Calculations on Au₄InPd₇ (No. 215) with PBEsol (remark: doubtful: the cell and its end members may not have kept one structure) yield an E_mix (ref. AuIn₂ and AuPd₂, both Fm-3m) of -115.1 meV per atom.
With LDA, we obtain for AuInPd (No. 216) (remark: doubtful: it includes the strain energy of another functional's geometry) an E_mix (ref. AuIn₂ and AuPd₂, both Fm-3m) of -226.1 meV per atom.